[DFT (r2SCAN)] a-InGaZnO4, O atom (bonded to 2 Ga and 2 Zn; to 1 In, 1 Ga and 2 Zn without the defect; 2.13 Å from the defect) at an O vacancy (charge +2; the missing O was bonded to 2 Ga and 1 Zn; nearest metals Zn at 1.6 Å, Ga at 2.3 Å, Ga at 2.3 Å, Ga at 2.6 Å and Ga at 3.2 Å) (remark: such values missed their lab check; a learned potential made the glass; the sign means little, as η is near 1): ¹⁷O NMR quadrupolar coupling parameter C_Q = -2.57 MHz, EFG tensor asymmetry = 0.93